Tl₃BaCl₅ (thallium barium chloride) in I4/mmm, No. 139 / DD-RSH-CAM with spin-orbit coupling / calculated difference between the lowest direct and fundamental band gaps (E_dir − E_g) in DD-RSH-CAM: 0.13 eV
Br₆Cs₃Sb in R3̄, No. 148 / DD-RSH-CAM with spin-orbit coupling / calculated difference between the lowest direct and fundamental band gaps (E_dir − E_g) in DD-RSH-CAM: 0.04 eV
AlRbS₄Si in I4̄, No. 82 / DD-RSH-CAM with spin-orbit coupling / calculated difference between the lowest direct and fundamental band gaps (E_dir − E_g) in DD-RSH-CAM: 0.15 eV
BeInAlS4 in Pnma / DD-RSH-CAM with spin-orbit coupling / calculated difference between the lowest direct and fundamental band gaps (E_dir − E_g) in DD-RSH-CAM: 0.02 eV